r²SCAN predicts that the (01-12) surface of Bi6Al5IrW6O36 in P321 has a surface energy of 0.69 J/m².